hexagonal MgZr6Sn (P-6m2) by rSCAN (remark: doubtful: it includes the strain energy of another functional's geometry) => ΔHf -0.21 eV per atom
rhombohedral Hf3ZrC2N2(11-20) surface (R3m), 4.8 Å film by HISS => DOS near EF (about ±0.2 eV) 0.207 states/eV per atom